First-principles data

Crystal	Symmetry	Case	Method	Remark	Result
gaseous CoBr(CO)⁻	-	doublet, anion of: bromo(carbonyl)cobalt	ωB97X-D3(BJ)	-	zero-point energy 0.241 eV; lowest harmonic wavenumber 78 cm-1; highest harmonic wavenumber 1961 cm-1
SiON wet-etch step in which HF and H₃O⁺ jointly cleave the Si-O bond of the model cluster Si(NHSiH₃)(OSiH₃)(OH)-OSiH₃ in water	-	3 further explicit waters, etchant at 1 mol/L, its parts already together, associative path	ωB97M-V/C-PCM//B3LYP-D4	this method missed its lab check; the change with temperature is unreliable	log10 of the Eyring rate per bond in s⁻¹ (80 °C, 1 mol/L of preassociated etchant) 7.1
the aqueous cleavage of the Si-C bond of SiF3-CH2SiH3 (a cluster model of SiC or SiCO) by HF	-	3 further explicit waters, etchant at 1 mol/L, associative path	PBE0-D3(BJ)/SMD//B3LYP-D4	this method missed its lab check	Gibbs energy barrier at 25 °C (largest rise from the reactants or any minimum reached first) 139.4 kJ/mol; log10 of the Eyring rate per bond in s⁻¹ (25 °C, 1 mol/L of etchant) -11.6
gas-phase reaction MoOCl4 + H2 → Mo(O)HCl3 + HCl	-	-	transition-state theory on CCSD(T)//PBE0-D3(BJ)	not checked against measurements	log10 of the rate per molecule in s⁻¹ under 100 Pa of the co-reactant (200 °C) -10.5; log10 of the rate per molecule in s⁻¹ under 100 Pa of the co-reactant (300 °C) -7.9; log10 of the rate per molecule in s⁻¹ under 100 Pa of the co-reactant (400 °C) -6.1
pristine TaC (100) facet	-	surface C atom (bonded to 5 Ta; level with the surface's top heavy atom; one of 13 alike)	PBEsol ΔSCF on r2SCAN+rVV10 geometries	its lab check passed, but had no case like this	core-level C 1s binding energy (from the Fermi level, calibrated to one measured line) 283.15 eV; core-level C 1s binding-energy shift (relative to the substrate's own line) -0.27 eV
dissociative electron attachment to gas-phase GeH₃ yielding GeH₂⁻ + H	-	-	ωB97M-V//ωB97X-D3(BJ)	not checked against measurements	thermochemical threshold energy at 0 K 1.35 eV
amorphous Al2O3 with 7.2 OH per nm²	-	reaction MoO2Br2 → MoO2Br* + Br*, 1.11 nm² cell	rev-vdW-DF2//r2SCAN+rVV10	not checked against measurements; one patch of a glass that a learned potential made; other bonds change too; the slab has a lower form	reaction energy (from the separated reactants to the adsorbed products, with the surface annealed) -1.20 eV
conversion of the ring species cyclo[CCHCHCHCH]* to cyclo[CCCHCHCH]* with release of H* onto Al/Ni-terminated NiAl(110)	-	-	harmonic transition-state theory on RPBE//rev-vdW-DF2	-	log10 of the forward rate constant in s⁻¹ (200 °C) 7.3; log10 of the forward rate constant in s⁻¹ (300 °C) 8.3; log10 of the forward rate constant in s⁻¹ (400 °C) 9.1; log10 of the backward rate constant in s⁻¹ (300 °C, per site at unit coverages) 7.2
bare (110) face of tungsten	-	tricarbonyl(cycloheptatriene)molybdenum adsorbed on a full inhibitor layer of aniline (bound by aniline → C6H6N* + ½ H2; 2.0 per nm²), 1.48 nm² cell	transition-state theory on optB88-vdW//r2SCAN+rVV10	not checked against measurements; with estimated vibrations	Arrhenius activation energy of molecular desorption (250 °C) 1.15 eV; log10 of the rate constant of molecular desorption in s⁻¹ (150 °C) 7.9; log10 of the rate constant of molecular desorption in s⁻¹ (250 °C) 10.6; log10 of the rate constant of molecular desorption in s⁻¹ (350 °C) 12.3
Co/Cu(111) (single adatom, B step, triangular microfacet)	-	-	RPBE	the same calculation in r2SCAN+rVV10 missed its lab check on barriers	hopping barrier on the upper terrace 0.044 eV; hopping barrier along the step's foot 0.310 eV; barrier for descending the step by a hop, from its upper edge 0.506 eV; Ehrlich-Schwoebel barrier by a hop (descent saddle less terrace saddle) 0.438 eV; barrier for descending the step by exchange, from its upper edge 0.116 eV; Ehrlich-Schwoebel barrier by exchange (descent saddle less terrace saddle) 0.048 eV
dissociative electron attachment to gas-phase IF₃ yielding IF₂⁻ + F	-	-	PBE0-D3(BJ)//ωB97X-D3(BJ)	not checked against measurements	thermochemical threshold energy at 0 K -1.05 eV
gas-phase dissociative electron attachment e⁻ + RuCpH(CO) → RuH(CO) + Cp⁻	-	-	PBE0-D3(BJ)//ωB97X-D3(BJ)	not checked against measurements	thermochemical threshold energy at 0 K 1.92 eV
amorphous In-Ga-Zn oxide (In:Ga:Zn = 3:1:2)	-	Ga atom (bonded to 5 O; 3.18 Å from the defect) at an O vacancy holding one H (charge +1; as H on metal; the missing O was bonded to 2 In and 1 Ga; nearest metals In at 2.0 Å, In at 2.4 Å, Ga at 2.4 Å, Ga at 3.2 Å and Zn at 3.5 Å)	r2SCAN	such values missed their lab check; a learned potential made the glass	quadrupole coupling C_Q of ⁷¹Ga -18.6 MHz; field-gradient asymmetry η 0.74
fluorinated β-Ga₂O₃(010) with 11.6×10¹⁴ F/cm²	-	ligand transfer F* + AlCl(CH3)2 → Cl* + AlF(CH3)2, which hands Cl to a top Ga atom (originally bonded to 3 F and 2 O; already with 1 Cl in place of as many F), 1.37 nm² cell	r2SCAN+rVV10	the surface is metastable, as it has a lower form	Bader charge of the reacting Ga atom at the transition state 1.99 e; Bader charge of the reacting F atom at the transition state -0.85 e; Bader charge of the reacting Al atom at the transition state 2.43 e; Bader charge of the reacting Cl atom at the transition state -0.63 e
COOH adsorbed on Si-terminated C49-TiSi2(021) (axes a < c < b)	-	-	r2SCAN+rVV10//rev-vdW-DF2	the same calculation in rev-vdW-DF2 missed its lab check	formation energy (against H2O(g), CH4(g) and H2(g)) 1.23 eV
adsorbate-free Rh (111) facet	-	F atom (bonded to 3 Rh of the surface) of adsorbed atomic F, coverage 1.01 per nm²	RPBE ΔSCF on r2SCAN+rVV10 geometries	not checked against measurements	core-level F 1s binding-energy shift (relative to F bonded to H in gaseous HF, after adding the adsorbate-free surface's work function) -6.57 eV
H₃PO₄-assisted hydrolysis of the Si–N bond in the silicon nitride cluster model Si(NH₂)₃-N(SiH₃)₂ in aqueous solution	-	3 further explicit waters, etchant at 1 mol/L, associative path	ωB97M-V/SMD//B3LYP-D4	this method missed its lab check	Gibbs energy of the reactant complex relative to the separated reactants (25 °C) 1.5 kJ/mol; Gibbs energy of the first transition state relative to the separated reactants (Si-O forms, 25 °C) 10.6 kJ/mol; Gibbs energy of the first intermediate relative to the separated reactants (adduct, 25 °C) -8.5 kJ/mol; Gibbs energy of the second transition state relative to the separated reactants (2 H transfers, 25 °C) -0.7 kJ/mol; Gibbs energy of the second intermediate relative to the separated reactants (adduct, 25 °C) -58.6 kJ/mol; Gibbs energy of the third intermediate relative to the separated reactants (adduct, 25 °C) -37.4 kJ/mol
the gas-phase reaction InMe2Cl + HF → InMeFCl + CH4	-	-	transition-state theory on CCSD(T)//PBE0-D3(BJ)	not checked against measurements; the barrier from the reactants' complex may be much higher	log10 of the rate per molecule in s⁻¹ under 100 Pa of the co-reactant (200 °C) -1.1; log10 of the rate per molecule in s⁻¹ under 100 Pa of the co-reactant (300 °C) -0.3; log10 of the rate per molecule in s⁻¹ under 100 Pa of the co-reactant (400 °C) 0.2
C	Fd-3m	Ge on C's site next to a vacancy of C, in its lowest form at each charge	HSE06	-	relaxation volume (charge -2, Fermi level at the valence band top) 5.7 Å³; relaxation volume (charge -2, Fermi level at the conduction band bottom) 4.0 Å³; slope of the formation energy with tensile biaxial strain in the (001) plane (charge -2, Fermi level at the valence band top) -296 meV/%; slope of the formation energy with tensile strain under uniaxial stress along [110] (charge -2, Fermi level at the valence band top, minimum over orientations) -314 meV/%; slope of the formation energy with tensile strain under uniaxial stress along [110] (charge -2, Fermi level at the valence band top, maximum over orientations) 21 meV/%
gas-phase ion-pair formation e⁻ + MoCl2(PMe3)2 → MoCl2(PMe3)⁻ + PMe3⁺ + e⁻	-	-	B2GP-PLYP-D3(BJ)//ωB97X-D3(BJ)	not checked against measurements; a ground state's spin is unsure	thermochemical threshold energy at 0 K 8.50 eV
aqueous conversion of [Co(C3H5NO2S)(H2O)3] (octahedral, quartet, ligand bound by 1 amine N, 1 carboxyl O and 1 thiol S) to [Co(C3H5NO2S)(H2O)2] (trigonal bipyramidal, quartet, ligand bound by 1 amine N, 1 carboxyl O and 1 thiol S)	-	balanced by liquid water; ligand, in any protonation state: L-cysteinate	LC-ωPBE-D3(BJ)/SMD//B3LYP-D4 with no outer waters	not checked against measurements	standard Gibbs energy change at 25 °C -2.1 kJ/mol
amorphous SiO2 with 4.1 OH per nm², carrying the product of O-H* + Ru(C6H6)(chd) → O-Ru(C6H6)(chd·H)*	-	reaction Ru(C6H6)(chd·H)* + H2 → RuH(C6H6)* + chd·H2, 1.45 nm² cell, gas at 10 Pa	transition-state theory on HSE06-D3(BJ)//r2SCAN+rVV10	not checked against measurements; a lower path may exist; one patch of a glass that a learned potential made; the precursor's own reaction is doubtful; the reference surface relaxed to a lower form; the slab has a lower form	log10 of the rate constant of the reaction from the adsorbed state in s⁻¹ (250 °C) 1.7
unsupported (112) nanosheet comprising 8 cationic layers of t-HfO₂ (P42/nmc)	-	indexed on a 3.6 × 3.6 × 5.2 Å cell, with 2 H2O taken up on each face per 36 Å² cell	one-shot HSE06 on r2SCAN+rVV10 orbitals and geometries	not checked against measurements; it may have no barrier to the lower form; sensitive to the arrangement of H; only metastable; the k-mesh can miss a band edge	electron affinity (from the bulk band edge, mean of both faces) 0.86 eV
polar orthorhombic (Pca21) HfO2 with La on 6.25% of the cation sites and Mo on 3.12% of the cation sites	-	stress-free, one quasi-random Hf29La2MoO64 cell, uniform polarization reversal through the tetragonal structure	HSE06 on r2SCAN+rVV10 geometries	not checked against measurements	switching barrier 42.2 meV per formula unit